DFT results

HLE17 gives CdHfF6 (space group P4/mmm, No. 123) an onset of the high-absorption region (α ≥ 10/μm) of 7.122 eV, an index of refraction n for 193 nm light of 1.603 and an extinction coefficient k at 193 nm of 0.059.
PET-OMAD-S+D3(BJ) (machine-learned potential) predicts that monoclinic benzene (C6H6) (under 0.5 GPa pressure) (remark: without LO-TO splitting) has a maximum zone-center phonon frequency (no LO-TO splitting) of 3096 1/cm.